First-principles data

crystal  symmetry  case  method  applied uniaxial stress (σ > 0 for tension) [GPa]
β-Si3N4  P63/m  +2% uniaxial strain along [0001]  PBEsol  9.351